Simulation summary

crystal & symmetry & system & method & remark & result \\
\hline
gaseous bis(1-dimethylamino-2-methyl-2-propoxo)germanium (Ge(dmamp)2) & - & C atom (bonded to 3 H and N; the higher in binding energy of 2 such; one of 2 alike), isolated molecule & r²SCAN on r²SCAN+rVV10 geometries & - & Bader charge of C (ground state) 0.28 e; Bader charge of C (with the core hole, counting its charge) -0.79 e \\
2H-MoTe2 & P63/mmc & Ta on Mo's site, with the pure elements as reservoirs & HSE06 & a hybrid suits this metal reservoir poorly; not checked against measurements & formation energy with Fermi level in mid gap -0.70 eV; most stable charge with Fermi level in mid gap -1 e; formation energy with Fermi level at valence band top (charge 0) -0.29 eV; formation energy with Fermi level at valence band top (charge -1) -0.10 eV \\
clean Ru(0001) vs. SiOCH modelled as methylated a-SiO2 with 2.8 Si-CH3/nm² and 1.4 OH/nm² & - & initial uptake of bis(ethylcyclopentadienyl)ruthenium after the inhibitor methoxytrimethylsilane (100 Pa; a full layer wherever it stays), precursor gas at 10 Pa & transition-state theory on optB88-vdW//r²SCAN+rVV10 (no better than guessing on published processes) & r2SCAN+rVV10 missed its lab check on sticking probabilities; first steps on ideal surfaces, not a film's selectivity; one patch of a glass that a learned potential made; the limits are for a further step that takes 1 s or no time; the slab may have a lower form; this approach missed its lab check on selectivity; uptake on Ru(0001) is rough; uptake on SiOCH may be too high & lower limit of log10 of the uptake rate on Ru(0001) over that on SiOCH (150 °C) 3.9; upper limit of log10 of the uptake rate on Ru(0001) over that on SiOCH (150 °C) 7.6 \\
ordered Hf0.5Zr0.5O2 & Pc, monoclinic & C replacing O adjacent to the H interstitial (C_O–H_i), polar orthorhombic phase, Hf and Zr in alternate (001) planes, charge -1, at a 4-fold site of O, C1 symmetry, local vibrational mode: the 3rd highest of 3 & PBEsol at r²SCAN's lattice & its lab check passed, but had no case like this; may lie within the host's longitudinal optical band & harmonic wavenumber 767 cm-1 \\
Ge & Fd-3m, cubic & Sn on Ge's site at the intrinsic stacking fault on (111), defect charge 0, its bulk site taken as zero & HSE06 on r²SCAN geometries (VASP) & not checked against measurements & site energy (0.4 Å from the fault's middle, in hexagonal stacking) -0.043 eV; site energy (2.9 Å from the fault's middle, in hexagonal stacking) -0.029 eV \\
gas-phase reaction P(iPr)3 → PH(iPr)2 + propene & - & - & CCSD(T)//PBE0-D3(BJ) & not checked against measurements & reaction enthalpy at 298 K 87.7 kJ/mol \\
a-Si3N4 with 4.3 NH2/nm² and 4.3 NH/nm² & - & reaction [C4H11N]* + HfCl4 → [C4H11N]·HfCl4* at a full inhibitor layer of butylamine (bound by BuNH2 → C4H11N*; 1.7 per nm²), cell footprint 1.16 nm² & rev-vdW-DF2//r²SCAN+rVV10 & not checked against measurements; an unconfirmed saddle; its edge-sharing tetrahedra may be unusually reactive; one patch of a glass that a learned potential made; the reference layer relaxed to a lower form; the slab has a lower form & transition-state energy (relative to the separated reactants) -0.65 eV; activation barrier (from the adsorbed state) 1.44 eV \\
zincite (ZnO) & - & N interstitial migration, path: the lowest for long-range travel, charge +1 & PBEsol & a rival form or path lies close; the supercell may bias an open shell's anisotropy; not checked against measurements & lowest principal value of the saddle's elastic dipole less the ground state's orientation average (positive if it expands the crystal) -5.4 eV; middle principal value of the saddle's elastic dipole less the ground state's orientation average (positive if it expands the crystal) -3.1 eV; highest principal value of the saddle's elastic dipole less the ground state's orientation average (positive if it expands the crystal) -1.9 eV \\
H diffusing outward at the Cu(111) surface & - & the most weakly bound atom of an adsorbed layer of 15.8 H atoms/nm² (8 per cell), with the others left on the surface, from its most stable site 2.15 to 4.3 Å deep to that up to 2.15 Å deep, no tunneling & rev-vdW-DF2 + harmonic transition-state theory & not checked against measurements; the saddle leads to a state with another adatom moved & log10 of the rate constant in s⁻¹ (200 °C) 10.7; log10 of the rate constant in s⁻¹ (300 °C) 11.1; log10 of the rate constant in s⁻¹ (400 °C) 11.4 \\
Al on Hf's site in a stack of amorphous HfO2 between TaN(001) electrodes & - & 2.4 Å from the electrode's outer plane at interface 1, at a site bonded to 1 N + 6 O, 8.0×10¹³ per cm² & HSE06 & one site in one model; includes another atom's leaving its site; includes a wider rearrangement of the stack; only its sign was checked against measurements & shift of the electron barrier (positive if the effective work function rises) -0.10 eV \\
SiH3⁻ formation from SiH3SiH by gas-phase DEA with loss of neutral SiH & - & - & r²SCAN-D4//ωB97X-D3(BJ) & not checked against measurements & thermochemical threshold energy at 0 K 1.21 eV \\
gas-phase reaction SiMe2(NMe2)2 + NH3 → SiMe2(NH2)(NMe2) + HNMe2 & - & - & PBE0-D3(BJ) & - & magnitude of the transition state's imaginary frequency 1082 cm-1; N-H distance in the transition state (breaking bond) 1.348 Å; Si-N distance in the transition state (breaking bond) 1.942 Å; N-H distance in the transition state (forming bond) 1.212 Å; Si-N distance in the transition state (forming bond) 2.085 Å \\
the reaction SiCl3I* → SiCl3* + I* on Si-terminated NiSi2(111) & - & - & harmonic transition-state theory on RPBE//rev-vdW-DF2 & - & log10 of the backward rate constant in s⁻¹ (300 °C, per site at unit coverages) -2.6; log10 of the reaction probability per collision from the gas (300 °C) -13.3 \\
Ta_Ti substitutional defect at the 180° DW on (100) in tetragonal BaTiO3 & - & epitaxially strained to SrTiO3 (a and b fixed), charge state q = +1, defect at fractional coordinates (0.5, 0.5, 0.5) of the non-polar parent cell, one defect per 65 Å² of wall & r²SCAN+rVV10 & - & shortest bond of Ta (at its best place at the wall) 1.92 Å; Bader charge of Ta (at its best place at the wall) 2.96 e; shortest bond of Ta (in its preferred domain) 1.91 Å; Bader charge of Ta (in its preferred domain) 2.96 e \\
amorphous InGaZnO_x (In/Ga/Zn molar ratio 10/1/1) & - & O atom (bonded to 3 In; 3.18 Å from the defect) at an O vacancy holding one H (charge -1; as H on metal; the missing O was bonded to 3 In and 1 Zn; nearest metals In at 1.7 Å, In at 2.0 Å, In at 2.3 Å, In at 3.5 Å and In at 3.9 Å) & r²SCAN & not checked against measurements; a learned potential made the glass; it may ionize in a larger cell; metals trap two of the electrons, and in HSE06 such forms are almost never as stable as charge +1; without the cell's charged background, about 0.2 eV higher per unit of positive charge; with the core hole its sign may differ & initial-state O 1s binding-energy shift (relative to its element's mean in the defect-free film) -0.81 eV; initial-state O 1s binding-energy shift (relative to the same atom without the defect) 0.00 eV \\
Zn-Zr co-doped wurtzite AlN with 8.33% Zn and 8.33% Zr on the cation sites & - & (0001) film, +1% epitaxial strain, one Al40Zn4Zr4N48 SQS supercell, single-domain state & r²SCAN+rVV10 & this method missed its lab check & piezoelectric constant d33,f of a clamped film (along its normal) 6.69 pm/V \\